Computed values

Compound & Symmetry & Theory & Result \\
\hline
Ti$_{8}$PtCu$_{3}$ & P4/mmm & r²SCAN & product of resistivity and electron mean free path along the least favourable axis 55.5 ×10⁻¹⁶ Ω m² \\
ZrNb$_{3}$ & Immm & r²SCAN & product of resistivity and electron mean free path along the least favourable axis 6.80 ×10⁻¹⁶ Ω m² \\
Ru2HfSn & P4/mmm & r²SCAN & product of resistivity and electron mean free path along the least favourable axis 429 ×10⁻¹⁶ Ω m² \\
Y$_{2}$ScMg & Imm2 & r²SCAN & product of resistivity and electron mean free path along the least favourable axis 24.1 ×10⁻¹⁶ Ω m² \\
La$_{5}$Pt$_{3}$ & P6$_{3}$/mcm & r²SCAN & product of resistivity and electron mean free path along the least favourable axis 27.8 ×10⁻¹⁶ Ω m² \\
Sr2NiPt4Si3 & P-4m2 & r²SCAN & product of resistivity and electron mean free path along the least favourable axis 51.9 ×10⁻¹⁶ Ω m² \\
Ca3Al2Ge2 & C2/m & r²SCAN & product of resistivity and electron mean free path along the least favourable axis 56.2 ×10⁻¹⁶ Ω m² \\
Ba$_{3}$CaGa$_{4}$ & C2/m & r²SCAN & product of resistivity and electron mean free path along the least favourable axis 60.6 ×10⁻¹⁶ Ω m²; spin polarization of the current 14 % \\
Sc$_{3}$HfCo$_{8}$ & R3m & r²SCAN & product of resistivity and electron mean free path along the least favourable axis 15.9 ×10⁻¹⁶ Ω m²; spin polarization of the current 27 % \\
Sc$_{3}$Zn$_{8}$Al & R3m & r²SCAN & product of resistivity and electron mean free path along the least favourable axis 27.0 ×10⁻¹⁶ Ω m²; spin polarization of the current -2 % \\
Ti$_{4}$Mn$_{3}$Rh & Pmmm & r²SCAN & product of resistivity and electron mean free path along the least favourable axis 16.0 ×10⁻¹⁶ Ω m²; spin polarization of the current -23 % \\
Sc$_{2}$Pd$_{3}$Ga & P-3m1 & r²SCAN & product of resistivity and electron mean free path along the least favourable axis 13.9 ×10⁻¹⁶ Ω m² \\
Pd5TlSe & P4/mmm & r²SCAN & product of resistivity and electron mean free path along the least favourable axis 20.5 ×10⁻¹⁶ Ω m² \\
Ca$_{2}$Pd$_{4}$Ge$_{3}$Bi & P-4m2 & r²SCAN & product of resistivity and electron mean free path along the least favourable axis 79.4 ×10⁻¹⁶ Ω m² \\
NbRh$_{2}$ & Pnma & r²SCAN & product of resistivity and electron mean free path along the least favourable axis 27.1 ×10⁻¹⁶ Ω m² \\
Ti$_{2}$CoPdCu$_{2}$Al$_{2}$ & P-4m2 & r²SCAN & product of resistivity and electron mean free path along the least favourable axis 30.2 ×10⁻¹⁶ Ω m² \\
Zr$_{2}$Pd$_{3}$In & P-3m1 & r²SCAN & product of resistivity and electron mean free path along the least favourable axis 24.4 ×10⁻¹⁶ Ω m² \\
ScTiRh$_{2}$ & P4/mmm & r²SCAN & product of resistivity and electron mean free path along the least favourable axis 12.3 ×10⁻¹⁶ Ω m² \\
Mn5Ga & Cmmm & r²SCAN & product of resistivity and electron mean free path along the least favourable axis 27.4 ×10⁻¹⁶ Ω m² \\
HfTi$_{3}$Mn$_{4}$ & P4/mmm & r²SCAN & product of resistivity and electron mean free path along the least favourable axis 7.80 ×10⁻¹⁶ Ω m²; spin polarization of the current 28 % \\
Zr$_{2}$Ti$_{4}$Zn$_{3}$N$_{3}$ & C2/c & r²SCAN & product of resistivity and electron mean free path along the least favourable axis 32.3 ×10⁻¹⁶ Ω m²; spin polarization of the current -1 % \\
ScZr$_{2}$Pt$_{9}$ & P4/mmm & r²SCAN & product of resistivity and electron mean free path along the least favourable axis 26.2 ×10⁻¹⁶ Ω m² \\
YPtGa$_{3}$ & I4mm & r²SCAN & product of resistivity and electron mean free path along the least favourable axis 14.6 ×10⁻¹⁶ Ω m² \\
SrHfZn$_{4}$ & P6/mmm & r²SCAN & product of resistivity and electron mean free path along the least favourable axis 50.9 ×10⁻¹⁶ Ω m² \\
Mg$_{3}$Pd$_{2}$Ag$_{3}$ & P-62m & r²SCAN & product of resistivity and electron mean free path along the least favourable axis 12.9 ×10⁻¹⁶ Ω m² \\
MgMn$_{2}$Au$_{4}$Al & P4/mmm & r²SCAN & product of resistivity and electron mean free path along the least favourable axis 25.1 ×10⁻¹⁶ Ω m² \\
VCo2Ir & P4/mmm & r²SCAN & product of resistivity and electron mean free path along the least favourable axis 10.7 ×10⁻¹⁶ Ω m²; spin polarization of the current -39 % \\
SrLaCu$_{10}$ & Pmmm & r²SCAN & product of resistivity and electron mean free path along the least favourable axis 18.7 ×10⁻¹⁶ Ω m² \\
Ba$_{2}$Au$_{7}$In & P-4m2 & r²SCAN & product of resistivity and electron mean free path along the least favourable axis 22.6 ×10⁻¹⁶ Ω m² \\
Mg4Ag3Zn2 & C2/m & r²SCAN & product of resistivity and electron mean free path along the least favourable axis 11.6 ×10⁻¹⁶ Ω m² \\
Ta$_{4}$GeB & P4/mcc & r²SCAN & product of resistivity and electron mean free path along the least favourable axis 26.2 ×10⁻¹⁶ Ω m² \\
MgHf$_{5}$Ir$_{6}$ & Immm & r²SCAN & product of resistivity and electron mean free path along the least favourable axis 32.8 ×10⁻¹⁶ Ω m² \\